{"formula": "ScS", "sg": "P6₃/mmc, hexagonal", "xc": "WC", "density of states within about 0.2 eV of the Fermi level [states/eV per atom]": 0.597, "mean Fermi velocity [10⁵ m/s]": 3.987}
{"formula": "MnP-type PtGe", "sg": "Pnma, orthorhombic", "case": "(100)-plane biaxial strain: +0.75%", "xc": "r²SCAN+SOC", "density of states within about 0.2 eV of the Fermi level [states/eV per atom]": 0.258, "energy relative to the unstrained cell [meV/atom]": 1.213, "mean in-plane stress, positive in tension [GPa]": 1.534}
{"formula": "BaAlF₆", "sg": "Fm-3m, cubic", "xc": "HSE06 hybrid DFT", "density of states within about 0.2 eV of the Fermi level [states/eV per atom]": 1.768}
{"formula": "ScPtCu", "sg": "I4mm, tetragonal", "xc": "HISS", "density of states within about 0.2 eV of the Fermi level [states/eV per atom]": 0.399, "mean Fermi velocity [10⁵ m/s]": 5.800}
{"formula": "HfTi₂N", "sg": "Cmmm, orthorhombic", "xc": "DFT-LDA", "density of states within about 0.2 eV of the Fermi level [states/eV per atom]": 0.411, "mean Fermi velocity [10⁵ m/s]": 3.841}
{"formula": "Nb₂Ta", "sg": "C2/m, monoclinic", "case": "uniaxially strained by +1.5% along [100]", "xc": "DFT (PBEsol)", "remark": "doubtful: it relaxed to a cell whose proportions differ from the given one's by over 8%", "density of states within about 0.2 eV of the Fermi level [states/eV per atom]": 1.423, "mean Fermi velocity [10⁵ m/s]": 4.669, "energy relative to the unstrained cell [meV/atom]": 1.654, "uniaxial stress, positive in tension [GPa]": 1.836}
{"formula": "Ta₄Nb₃", "sg": "P6/mmm, hexagonal", "case": "(0001)-plane biaxial strain: -1.2%", "xc": "AM05", "density of states within about 0.2 eV of the Fermi level [states/eV per atom]": 0.893, "mean in-plane stress, positive in tension [GPa]": -4.190}
{"formula": "VPd₂", "sg": "Immm, orthorhombic", "xc": "DFT (PBEsol)", "density of states within about 0.2 eV of the Fermi level [states/eV per atom]": 0.822, "mean Fermi velocity [10⁵ m/s]": 4.033}